| Compound | Symmetry | System | Method | Density of states within about 0.4 eV of the Fermi level [states/eV per atom] |
|---|---|---|---|---|
| TiZn | P4/mmm | Ta-for-Ti substitution, 1 out of 16 | DFT (r2SCAN) | 0.909 |